When Pb2HgI6 (P3m1) is calculated with SevenNet-l3i5+D3(BJ) (machine-learned potential), the cell volume per atom is 39.6 Å3/atom. We ran DFT (LDA) on Ag2Ni3SbO8 (R-3m) and found that its net spin moment is 0.21 μB/atom. We ran SevenNet-0+D3(BJ) (machine-learned potential) on ordered Mg0.75Zn0.25O (R-3m) (ε_biax = -2% in the (0001) plane) and found that its energy difference ΔE with respect to the unstrained lattice is 8.179 meV/atom and its average in-plane normal stress (+ tensile, − compressive) is -7.246 GPa. We ran DFT-PBE on a sheet of GeSb2S4 (remark: doubtful) and found that its conduction band minimum below the vacuum level is 6.01 eV. We ran PBE0 on InAlN2 (P3m1) (+1% uniaxial strain along [0001]) and found that its theoretical min. direct gap is 2.679 eV. When Al0.5In0.5N (alloy, wurtzite, P63mc) is measured, the optical gap is 2.56 eV (film, sputtered on sapphire, degenerate n-type 10^20-10^21 cm-3, Burstein-Moss shifted). We ran DFT-r2SCAN on ScInO3 (R32) (ε_biax = -1% in the (0001) plane) and found that its theoretical min. direct gap is 3.876 eV. When CoCuAl2 (R3m) is calculated with DFT-PBE, the a-axis length is 2.748 Å, the unit cell dimension c is 24.70 Å, the mass per unit volume is 5.444 g/cm³, the average nearest-neighbor distance is 2.499 Å, the distance from aluminum to the closest atom in its first coordination shell is 2.438 Å and the maximum first-shell bond length around aluminum is 2.844 Å. We ran DFT-r2SCAN on cubic calcium zirconium trioxide (Pm-3m) (P = 1.5 GPa) (remark: doubtful) and found that its hole effective mass (harmonic mean over directions) is 1.279 m₀. We ran DFT-PBE on Pb2ZrNbO6 (P4/mmm) (+1% uniaxial strain parallel to [001]) and found that its average DOS within approximately ±0.2 eV of the Fermi level is 0.351 states/eV per atom, its energy difference ΔE with respect to the unstrained lattice is 0.993 meV/atom and its applied uniaxial stress (σ > 0 for tension) is 2.409 GPa. When ordered Ge0.25Si0.75O2 (Cmmm) (+2.25% shear deformation between [010] and [001]) is calculated with HSE06@PBE, the theoretical min. direct gap is 5.918 eV. We ran DFT-PBE on Ca2ZrSnO6 (P4/mmm) (remark: doubtful) and found that its hole effective mass (harmonic mean over directions) is 1.438 m₀. When Ti2TaCo6Pt3 (Pmm2) is calculated with DFT (LDA), the cell volume per atom is 12.2 Å3/atom. We ran DFT-r2SCAN on BaSrHf2O6 (Imm2) (+2.25% shear strain between [100] and [010]) and found that its average nearest-neighbor distance is 2.192 Å, its distance from strontium to the closest atom in its first coordination shell is 2.625 Å and its maximum first-shell bond length around strontium is 2.740 Å. We ran DFT-r2SCAN on TiTaRu2 (P4/mmm) (P = 2 GPa) and found that its average DOS within approximately ±0.2 eV of the Fermi level is 0.710 states/eV per atom and its avg. Fermi velocity v_F is 3.162 10⁵ m/s. We ran DFT (LDA) on AlB5N4P2 (P3m1) and found that its cell volume per atom is 10.4 Å3/atom. We ran SevenNet-l3i5 (machine-learned potential) on Li2MnO2 (P-3m1) (+1% uniaxial strain parallel to [0001]) (remark: without LO-TO splitting) and found that its highest optical phonon frequency at Γ is 541 1/cm.